crystal, space group, case, method, result
TiPdAu6, "C2/m, #12", "zinc substitutional on palladium (Zn_Pd), 1 in 4", HISS, DOS within ~0.4 eV of E_F 0.363 states/eV per atom
NiCo2O4 (nickel cobaltite), "Imma, #74", "neutral cobalt on the nickel site (Co_Ni), 28-atom cell", r2SCAN, DOS within ~0.4 eV of E_F 0.386 states/eV per atom; spin polarization near E_F 15.72 %; total spin moment per cell 15.02 Bohr magnetons; highest spin magnetic moment among all atomic sites 2.412 Bohr magnetons
YSc3Ge8, "C222, #21", -, vdW-DF2, DOS within ~0.4 eV of E_F 0.429 states/eV per atom
WMo3Ge5Si3, P4mm, -, r²SCAN-L, DOS within ~0.4 eV of E_F 0.191 states/eV per atom
PdNi4Cu3, "P2/c, #13", -, PBEsol, DOS within ~0.4 eV of E_F 1.230 states/eV per atom; spin polarization near E_F -42.90 %; highest spin magnetic moment among all atomic sites 0.477 Bohr magnetons
Pu2Ir, "P31m, #157", "aluminum substitutional on iridium (Al_Ir) (site 2 of 2), 1 in 9", PBEsol, DOS within ~0.4 eV of E_F 3.282 states/eV per atom; spin polarization near E_F 78.46 %; total spin moment per cell 100.3 Bohr magnetons; highest spin magnetic moment among all atomic sites 5.105 Bohr magnetons
PdCu2Se4, "Imma, #74", "neutral copper on the selenium site (Cu_Se) (next to 2 Cu and 2 Pd), 28-atom cell", HSE06, DOS within ~0.4 eV of E_F 0.437 states/eV per atom
V3WAl2C2, P3m1, "neutral W vacancy, 32-atom cell", r²SCAN+SOC, DOS within ~0.4 eV of E_F 0.499 states/eV per atom
Cr23C6, "Fm-3m, #225", "lead substitutional on chromium (Pb_Cr) (4-fold site), 1 in 23", TPSS, DOS within ~0.4 eV of E_F 0.908 states/eV per atom
AuCu14Al, "Amm2, #38", -, AM05, DOS within ~0.4 eV of E_F 0.303 states/eV per atom
Nb3Se4, "P63/m, #176", "lithium substitutional on niobium (Li_Nb), 1 in 12", r2SCAN, DOS within ~0.4 eV of E_F 0.377 states/eV per atom
Hf3AlN, "Cmcm, #63", "calcium substitutional on hafnium (Ca_Hf) (14-fold site), 5.56% Ca", HSE12s, DOS within ~0.4 eV of E_F 0.402 states/eV per atom